Formula  Space group  System  measured  Functional  Computed Eg^dir [eV]
CuAlS2  P-4m2  at 9 GPa  CuAlS2 (chalcopyrite, I-42d) at ambient pressure: band gap 3.5 eV  GLLB-SC  3.775
Ba₄PBiO  I4mm  -  -  rev-vdW-DF2  0.564
NiPdAg₂O₄  P2/m  under biaxial strain of +2% in the (001) plane, other dimensions fixed  -  hybrid DFT (HSE06)  1.589
ScInAlN3  P3m1  -1% biaxial strain in the (0001) plane  -  QSGW  3.937